Relaxed structures from a DFT study of interstitial H near the interface of SiO2 on the polar faces of GaN

They can include metastable forms and reference structures, such as a clean host or a free molecule. Learned potentials proposed many of the starting structures, and made any amorphous part.

A periodic cell (Ga158H13N150O146Si66, charge +1), relaxed in HSE06:
533
Lattice="11.0371 11.4701 0 -11.9201 11.4701 0 0.483 -0.349 25.1699" pbc="T T T"
N -9.174 8.862 0.449
N 2.306 8.861 0.448
N -3.018 7.22 0.516
N -3.463 18.686 0.517
N -6.882 11.131 0.62
N 4.595 11.129 0.618
N -2.094 4.198 0.707
N 3.226 5.745 0.728
N 0.121 6.494 0.731
N -6.066 8.028 0.698
N 5.41 8.024 0.702
N -2.538 15.665 0.717
N 5.809 16.365 0.748
N 2.784 17.216 0.725
N -0.322 17.961 0.733
N -0.766 9.579 0.84
N -5.672 16.361 0.759
N -1.209 21.046 0.835
N -1.164 1.202 0.915
N 1.014 3.482 0.861
N -3.757 10.368 0.866
N 7.721 10.365 0.858
N -10.028 11.943 0.862
N 1.452 11.944 0.858
N -1.605 12.671 0.923
N -4.72 13.408 0.917
N 6.759 13.409 0.904
N 0.569 14.95 0.864
N -7.805 14.203 0.979
N 3.671 14.203 0.974
Ga -7.404 9.364 1.224
Ga 4.074 9.362 1.225
Ga -3.463 5.447 1.264
Ga 1.884 7.075 1.271
Ga -1.221 7.75 1.261
Ga -4.278 8.561 1.332
Ga 7.199 8.559 1.331
Ga -10.448 10.102 1.323
Ga 1.034 10.101 1.322
Ga -3.907 16.915 1.272
Ga 1.441 18.546 1.269
Ga -1.665 19.218 1.258
Ga -2.499 2.447 1.439
Ga 2.768 4.006 1.443
Ga -0.352 4.752 1.369
Ga 4.999 6.214 1.38
Ga -5.162 11.597 1.401
Ga 6.319 11.598 1.39
Ga -8.199 12.366 1.363
Ga 3.28 12.366 1.361
Ga 2.324 15.478 1.44
Ga -0.797 16.221 1.375
Ga 4.56 17.687 1.371
Ga 0.565 1.716 1.504
Ga -2.021 10.903 1.506
Ga 9.457 10.902 1.497
Ga 0.125 13.184 1.508
Ga -2.941 13.914 1.451
Ga -6.038 14.668 1.538
Ga 5.442 14.67 1.524
N -7.383 9.331 3.226
N 4.096 9.327 3.226
N -1.668 19.257 3.249
N -0.327 4.736 3.327
N -3.413 5.509 3.256
N -6.486 6.27 3.312
N 4.991 6.265 3.322
N 1.903 7.057 3.256
N -1.222 7.789 3.253
N -4.283 8.549 3.287
N 7.194 8.544 3.284
N -10.453 10.082 3.286
N 1.026 10.082 3.29
N -8.237 12.372 3.344
N 3.24 12.37 3.341
N -0.772 16.203 3.335
N -3.857 16.974 3.266
N 1.461 18.531 3.251
N 0.587 1.69 3.424
N -2.521 2.451 3.392
N 2.772 3.988 3.377
N -2.055 10.858 3.432
N 9.422 10.857 3.421
N -5.162 11.603 3.363
N 6.316 11.602 3.35
N 0.145 13.158 3.432
N -2.962 13.916 3.405
N 5.434 14.674 3.437
N 2.328 15.461 3.375
N -6.045 14.67 3.453
Ga 0.126 6.534 3.904
Ga -2.967 7.272 3.936
Ga -6.06 8.063 3.92
Ga 5.419 8.059 3.923
Ga -9.125 8.829 3.929
Ga 2.354 8.825 3.93
Ga 2.781 17.258 3.939
Ga -0.317 18.007 3.899
Ga -3.41 18.739 3.938
Ga -1.174 21.022 3.945
Ga -1.186 1.182 4.022
Ga 1.005 3.485 3.998
Ga -2.099 4.253 3.961
Ga -5.156 5.011 3.973
Ga 3.22 5.781 3.951
Ga -0.732 9.551 3.952
Ga -3.837 10.326 3.979
Ga 7.641 10.324 3.967
Ga -6.93 11.09 3.966
Ga 4.551 11.088 3.957
Ga -10.005 11.858 3.965
Ga 1.474 11.858 3.969
Ga -1.626 12.65 4.035
Ga -4.722 13.381 4.023
Ga 6.756 13.382 4.005
Ga -7.831 14.16 4.008
Ga 3.651 14.162 3.992
Ga 0.563 14.955 4.001
Ga -2.544 15.718 3.972
Ga -5.6 16.477 3.986
N 1.007 3.469 5.931
N -2.098 4.253 5.913
N -5.162 5.013 5.922
N 3.237 5.769 5.899
N 0.137 6.529 5.881
N -2.964 7.285 5.902
N -6.042 8.062 5.894
N 5.435 8.053 5.899
N -9.119 8.838 5.893
N 2.361 8.832 5.895
N -0.724 9.565 5.913
N -3.829 10.332 5.941
N 7.645 10.326 5.924
N -6.923 11.097 5.932
N 4.558 11.092 5.922
N -10.017 11.858 5.92
N 1.462 11.86 5.931
N 6.745 13.392 5.941
N 3.652 14.172 5.942
N 0.565 14.939 5.94
N -2.545 15.713 5.929
N -5.606 16.477 5.936
N 2.799 17.251 5.885
N -0.306 18.005 5.873
N -3.407 18.748 5.904
N -1.165 21.034 5.899
N -1.183 1.171 5.97
N -1.621 12.638 5.991
N -4.729 13.393 5.965
N -7.831 14.17 5.961
Ga -0.322 4.737 6.525
Ga 1.916 7.042 6.503
Ga -1.199 7.793 6.533
Ga 9.423 10.827 6.537
Ga 3.23 12.372 6.534
Ga 8.509 13.93 6.53
Ga 5.433 14.697 6.541
Ga 2.333 15.48 6.525
Ga -0.769 16.22 6.514
Ga 1.473 18.519 6.495
Ga -1.643 19.27 6.53
Ga 0.603 1.678 6.562
Ga 2.76 4 6.554
Ga -3.414 5.516 6.586
Ga -6.481 6.283 6.558
Ga 4.992 6.275 6.569
Ga -4.281 8.552 6.565
Ga 7.198 8.551 6.564
Ga -7.358 9.317 6.57
Ga 4.124 9.314 6.567
Ga 1.029 10.08 6.564
Ga -2.053 10.826 6.558
Ga -5.156 11.605 6.571
Ga 6.329 11.604 6.556
Ga -8.262 12.369 6.553
Ga 0.162 13.149 6.572
Ga -2.966 13.922 6.561
Ga -6.051 14.691 6.561
Ga -3.859 16.983 6.597
Ga 0.582 21.559 6.568
N 1.94 7.047 8.436
N 1.496 18.524 8.427
N 0.618 1.671 8.522
N 2.731 4.012 8.496
N -0.326 4.716 8.471
N -6.469 6.283 8.523
N 5.002 6.269 8.535
N -1.203 7.797 8.491
N -4.268 8.559 8.534
N 7.212 8.555 8.532
N -7.34 9.318 8.549
N 4.143 9.315 8.547
N -10.453 10.096 8.547
N 1.035 10.086 8.549
N -2.029 10.815 8.527
N 9.444 10.817 8.488
N -5.144 11.611 8.532
N 6.342 11.611 8.513
N -8.269 12.374 8.506
N 3.231 12.38 8.487
N -2.968 13.905 8.508
N 8.494 13.929 8.459
N -6.057 14.695 8.514
N 5.424 14.707 8.49
N 2.316 15.501 8.462
N -0.779 16.21 8.458
N -1.652 19.277 8.486
N -3.431 5.515 8.553
N 0.182 13.148 8.562
N -3.874 16.972 8.568
Ga 0.171 6.515 8.995
Ga 9.838 12.647 9.006
Ga 3.633 14.21 9.036
Ga -0.275 18.012 8.993
Ga -2.094 4.223 9.121
Ga 2.357 8.791 9.137
Ga -6.926 11.136 9.117
Ga 4.571 11.135 9.105
Ga -1.632 12.629 9.063
Ga -4.745 13.414 9.146
Ga 6.739 13.421 9.114
Ga -7.859 14.198 9.057
Ga 0.572 14.994 9.1
Ga -2.531 15.689 9.135
Ga 1.901 20.274 9.136
Ga 0.988 3.461 9.178
Ga 3.227 5.771 9.172
Ga -2.956 7.286 9.195
Ga -6.005 8.031 9.2
Ga 5.478 8.021 9.195
Ga -0.71 9.532 9.195
Ga -3.806 10.336 9.163
Ga 7.688 10.341 9.156
Ga -10.004 11.867 9.221
Ga 1.516 11.851 9.174
Ga -5.647 16.454 9.243
Ga 5.838 16.463 9.226
Ga 2.796 17.263 9.154
Ga -3.397 18.753 9.193
Ga -1.166 21.023 9.194
N 0.234 6.513 10.862
N 9.803 12.66 10.885
N -7.917 14.228 10.94
N 3.567 14.242 10.919
N -0.216 18.015 10.862
N -1.592 12.619 11.011
N -2.111 4.209 11.062
N 3.237 5.768 11.096
N -9.096 8.811 11.088
N 2.406 8.806 11.102
N -3.736 10.367 11.117
N 7.753 10.367 11.105
N -6.938 11.157 11.094
N 4.555 11.157 11.082
N -4.765 13.418 11.104
N 6.694 13.43 11.063
N 0.515 14.998 11.106
N -2.536 15.649 11.082
N 2.811 17.265 11.076
N 0.91 3.431 11.204
N -2.958 7.28 11.177
N 5.503 8.045 11.214
N -5.982 8.062 11.227
N -0.658 9.473 11.24
N 5.786 16.438 11.242
N -3.398 18.732 11.178
N -1.128 20.966 11.227
N -9.984 11.876 11.289
N 1.539 11.882 11.271
N -5.696 16.424 11.262
Ga 0.159 13.177 11.398
Ga -7.342 9.35 11.46
Ga 4.17 9.349 11.452
Ga -0.365 4.838 11.602
Ga -1.947 10.838 11.649
Ga -0.802 16.342 11.59
Ga 0.445 1.579 11.682
Ga -1.118 7.575 11.666
Ga 9.544 10.914 11.671
Ga -5.125 11.623 11.713
Ga 6.378 11.633 11.681
Ga -8.168 12.519 11.731
Ga 3.36 12.536 11.727
Ga -2.969 13.868 11.69
Ga 8.49 13.887 11.652
Ga -6.192 14.586 11.724
Ga 5.3 14.602 11.698
Ga -1.566 19.089 11.653
Ga 2.73 3.997 11.779
Ga -3.448 5.452 11.758
Ga 1.904 6.991 11.773
Ga 2.325 15.509 11.752
Ga -3.889 16.912 11.765
Ga 1.467 18.482 11.771
Ga -4.206 8.616 11.895
Ga 7.283 8.62 11.876
Ga 1.132 10.024 11.882
Ga 0.648 21.503 11.914
Ga 4.916 6.274 11.963
Ga 4.485 17.752 11.956
O -0.855 6.044 13.056
O -1.279 17.478 13.065
O 10.481 11.779 13.181
O -7.055 13.5 13.197
O 4.424 13.522 13.181
H 2.75 3.94 13.308
H 1.648 6.962 13.281
H 2.264 15.394 13.277
H 1.248 18.369 13.28
O -5.348 11.238 13.435
O 6.166 11.285 13.41
O -2.973 13.274 13.41
O 8.475 13.45 13.409
O -3.3 5.312 13.547
O -1.208 11.357 13.478
O -3.725 16.721 13.549
O 7.388 8.94 13.667
O -4.059 8.951 13.692
O 1.292 9.831 13.702
O 0.936 21.158 13.661
O 4.726 6.437 13.782
O 4.31 17.842 13.779
H -0.613 10.733 13.936
Si -1.887 5.579 14.243
Si 9.348 12.387 14.241
Si -2.31 16.998 14.241
Si 7.035 10.352 14.385
Si -2.289 12.293 14.444
Si -4.546 10.298 14.454
O 8.445 11.128 14.74
Si -7.001 13.863 14.805
Si 4.478 13.884 14.791
O 3.017 8.062 14.922
Si -9.185 9.451 14.947
O 3.477 10.607 14.93
O -5.891 15.065 14.874
O 5.584 15.083 14.876
O -1.8 15.64 14.937
O 2.682 19.534 14.92
O -1.355 4.25 14.964
Si 2.282 9.499 14.95
O -8.082 10.653 14.975
O -3.243 11.143 15.017
Si 3.851 6.679 15.118
Si 3.44 18.119 15.114
O 2.773 5.461 15.303
O -1.89 6.822 15.281
O -8.445 14.364 15.322
O 3.024 14.371 15.299
O 2.32 16.93 15.296
O -2.31 18.224 15.293
O -0.932 1.672 15.45
O -1.391 13.084 15.511
O 0.949 3.476 15.678
O -5.579 10.113 15.691
O 6.039 10.218 15.672
O -6.547 12.618 15.717
O 4.92 12.637 15.701
O 0.502 14.906 15.703
Si -0.619 3.189 15.931
Si 2.456 4.001 15.925
Si 4.676 11.052 15.946
Si 2.009 15.47 15.921
O -4.138 5.81 16.026
Si -6.875 11.046 15.984
Si -1.065 14.63 15.955
O -4.6 17.291 16.008
Si -5.193 15.77 16.16
Si 6.304 15.756 16.167
O 1.437 9.621 16.303
O 1.01 20.968 16.307
Si -2.998 6.913 16.445
Si -3.438 18.372 16.43
O -6.742 6.734 16.528
O 4.708 6.786 16.532
O 8.158 8.48 16.635
O -3.347 8.486 16.68
O 7.431 14.74 16.7
O -4.068 14.754 16.711
O -1.062 9.868 16.842
O -1.477 21.323 16.87
O -6.358 15.911 17.276
O 5.152 15.88 17.301
O -1.165 3.322 17.466
O 2.589 4.094 17.507
Si -2.531 9.628 17.506
Si 0.407 9.596 17.522
Si 8.963 9.615 17.485
O -7.34 10.809 17.506
O 4.179 10.787 17.46
O -1.63 14.788 17.477
O 2.154 15.572 17.501
Si -0.011 21.033 17.525
O -3.47 10.924 17.716
O 8.041 10.93 17.669
Si 5.208 5.927 17.842
O -2.399 6.435 17.866
Si 4.791 17.369 17.851
O -2.864 17.894 17.861
Si -2.693 3.17 18.043
Si -3.163 14.649 18.059
O 0.474 8.161 18.284
O 0.021 19.616 18.326
O -10.616 10.773 18.53
O 0.803 10.796 18.544
O -4.911 6.394 18.677
O 6.546 6.408 18.672
O -3.414 13.259 18.82
O 8.09 13.252 18.807
Si 2.693 4.843 18.915
O 4.011 5.793 18.912
Si 2.268 16.311 18.915
O 3.588 17.256 18.916
O -2.121 9.205 19.018
O 9.304 9.161 19.005
Si -7.115 11.282 19.037
Si 4.383 11.27 18.995
Si -3.984 11.762 19.016
Si 7.513 11.755 18.976
O -3.155 4.328 19.089
Si -3.38 5.935 19.06
O 5.924 11.722 19.121
O -3.626 15.806 19.101
Si -3.845 17.416 19.061
O 1.404 5.787 19.176
O -5.57 11.72 19.168
O 0.978 17.245 19.193
O -7.984 12.625 19.292
O 3.494 12.602 19.256
Si 0.943 7.285 19.573
Si 0.504 18.737 19.6
O 2.415 15.094 19.943
O 2.827 3.636 19.959
O -7.522 10.036 20.012
O 3.974 10.03 19.98
Si -10.78 11.299 20.062
Si 0.696 11.315 20.085
O 2.229 8.02 20.213
O 1.785 19.474 20.247
O 1.602 1.362 20.309
Si 9.373 10.078 20.346
O 8.09 11.051 20.323
O 1.174 12.842 20.311
Si 2.653 13.542 20.283
Si -8.85 13.554 20.305
O -2.914 6.596 20.448
Si -2.094 10.101 20.377
O -3.382 11.067 20.355
O -3.37 18.07 20.448
O -0.836 11.1 20.529
O 10.633 11.077 20.459
O -0.291 7.135 20.631
O -0.734 18.567 20.651
Si -8.666 9.342 20.941
Si 2.83 9.345 20.919
O 1.629 10.419 21.04
O -9.875 10.408 21.052
Si -1.751 7.35 21.286
Si -2.197 18.811 21.288
O -2.057 8.932 21.473
O -2.486 20.397 21.463
O 3.513 13.643 21.643
O -8 13.657 21.673
O -6.574 11.526 22.346
O 3.225 8.902 22.436
O 4.9 11.512 22.352
O -8.261 8.913 22.459
O -1.847 6.756 22.813
Si -7.106 12.959 22.806
Si 4.383 12.954 22.799
O -2.298 18.216 22.813
O -5.766 8.973 23.425
O 5.712 8.967 23.429
O 4.933 4.511 23.504
O 1.127 7.654 23.533
O 4.488 15.969 23.504
O 0.677 19.122 23.541
O -1.684 2.243 23.625
O -3.112 4.421 23.648
O -0.421 4.614 23.55
O 2.335 5.047 23.577
O -5.898 13.731 23.57
O -2.131 13.71 23.634
O 5.593 13.726 23.559
O -0.865 16.078 23.558
O 1.893 16.52 23.573
O -4.511 6.575 23.665
O 6.962 6.57 23.67
O -3.556 15.888 23.658
O 1.123 1.183 23.753
O 4.262 6.931 23.826
O 8.309 8.639 23.846
Si 2.307 8.696 23.779
Ga -5.877 10.715 23.787
Ga 5.603 10.709 23.79
O 9.908 10.654 23.845
O -4.132 11.23 23.832
O 7.347 11.225 23.826
O 0.678 12.648 23.752
O 3.83 18.397 23.821
Si 1.851 20.169 23.792
Ga 0.773 5.904 23.938
Si -2.958 7.058 23.947
O -3.171 8.644 23.852
O -9.816 10.204 23.889
O 1.689 10.206 23.878
O -1.571 10.654 23.852
Ga 0.329 17.369 23.94
Si -3.404 18.523 23.948
O -8.222 12.513 23.963
O 3.252 12.533 23.952
Ga -5.318 15.484 23.972
Ga 6.164 15.483 23.961
Ga -0.623 0.896 24.108
Si -1.682 3.78 24.053
Si 3.781 5.396 24.102
Si -5.745 7.572 24.099
Si 5.729 7.567 24.104
Ga -1.066 12.366 24.115
Si -2.126 15.247 24.062
Si 3.341 16.865 24.097
Si -3.036 10.174 24.268
Si 8.444 10.17 24.26
Si -9.602 11.752 24.274
Si 1.882 11.755 24.269
H 1.508 3.077 25.009
H -0.341 9.352 24.995
H 7.216 13.023 25.05
H 1.06 14.545 25.013
H -0.78 20.818 24.99
H -4.262 13.024 25.063
H -7.239 13.868 25.134
H 4.228 13.867 25.129
